Simulation summary

AlGaSTe2 [Cc, monoclinic] | PBEsol | longitudinal speed of sound in a polycrystal: 3.275 km/s | transverse speed of sound in a polycrystal: 1.953 km/s | elastic Debye temperature: 211.4 K
W2PtPd3 [Pmm2, orthorhombic] | PBEsol | longitudinal speed of sound in a polycrystal: 5.254 km/s | transverse speed of sound in a polycrystal: 2.806 km/s | elastic Debye temperature: 381.1 K
ScZr2N3 [Immm, orthorhombic] | PBEsol | longitudinal speed of sound in a polycrystal: 8.651 km/s | transverse speed of sound in a polycrystal: 5.178 km/s | elastic Debye temperature: 754.4 K
Mg3Te2Cl2 [I213, cubic] | PET-MAD-S 1.6 (machine-learned potential) | longitudinal speed of sound in a polycrystal: 3.649 km/s | transverse speed of sound in a polycrystal: 1.718 km/s | elastic Debye temperature: 196.6 K
half-Heusler NbIrGe [F-43m] | PET-OMat-S (machine-learned potential) | longitudinal speed of sound in a polycrystal: 5.125 km/s | transverse speed of sound in a polycrystal: 2.564 km/s | elastic Debye temperature: 325.0 K
TaTiNb4Si4 [P4/m, tetragonal] | PBEsol | longitudinal speed of sound in a polycrystal: 6.999 km/s | transverse speed of sound in a polycrystal: 4.121 km/s | elastic Debye temperature: 546.5 K
Ni2AgIn3 [Cmmm, orthorhombic] | PBEsol | longitudinal speed of sound in a polycrystal: 4.329 km/s | transverse speed of sound in a polycrystal: 2.238 km/s | elastic Debye temperature: 282.8 K
Cs2Rb2BeAsP [R3m] | BEEF-vdW | longitudinal speed of sound in a polycrystal: 2.533 km/s | transverse speed of sound in a polycrystal: 1.300 km/s | elastic Debye temperature: 124.8 K